DFT results

According to r2SCAN meta-GGA, Mg₅HfO₄(BO₃)₂ (#10) has a net moment of 0.00 μB per atom. According to r2SCAN meta-GGA, PtGa (Pnma) has a net moment of 0.00 μB per atom. At the r2SCAN meta-GGA level, Na₃LuAt₆ (#12) shows a net moment of 0.00 μB per atom. At the r2SCAN+rVV10 level, BaPbSe₂ (#141) shows a net moment of 0.00 μB per atom. According to r2SCAN meta-GGA, YCuGa₆ (#123) has a net moment of 0.00 μB per atom. At the r2SCAN meta-GGA level, Cs₆MgTl₆Sn₆ (#148) shows a net moment of 0.00 μB per atom. According to r2SCAN meta-GGA, YAlSe2Cl2 (P2/c) has a net moment of 0.00 μB per atom. According to DFT (PBEsol), Cu₄SiAsSe₄ (#82) has a net moment of 0.00 μB per atom. At the r2SCAN meta-GGA level, YSc₂ON₂ (#156) shows a net moment of 0.00 μB per atom. According to r2SCAN meta-GGA, Sc₃Ru₄Sn (#123) has a net moment of 0.00 μB per atom. At the r2SCAN meta-GGA level, BaSr4MoN4 (P4/nbm) (remark: the magnetic order is undecided) shows a net moment of 0.12 μB per atom. According to r2SCAN+U, spinel calcium chromite has a net moment of 0.86 μB per atom. According to r2SCAN meta-GGA, PdPt₄Ga₁₂ (#164) has a net moment of 0.00 μB per atom. At the r2SCAN+rVV10 level, CdAl₂SiN₄ (#7) shows a net moment of 0.00 μB per atom. At the r2SCAN meta-GGA level, AgGa2Si2As5 (C2) shows a net moment of 0.00 μB per atom. At the r2SCAN meta-GGA level, NaLiCl2 (P3m1) shows a net moment of 0.00 μB per atom.